Compound, Space group, Case, Theory, Result
monoclinic AlGaIn2O6, "Cm, #8", "(001) biaxial strain, ε = +2%", r2SCAN, first-shell In bond distance (max.) 2.282 Å; strain component in the direction normal to (001) -1.664 %
In2GaSb3, Imm2, -4.5% uniaxial strain along [010], r2SCAN, first-shell In bond distance (max.) 2.817 Å; strain averaged over the two transverse directions 1.179 %